{"compound": "BaHgO2", "space_group": "R-3m", "method": "DFT-HSE06", "theoretical direct band gap [eV]": 4.03, "theoretical band gap in the presence of spin-orbit coupling [eV]": 3.96, "crystallographic density D_x [g/cm³]": 6.42, "formation energy with respect to competing phases [meV/atom]": -226}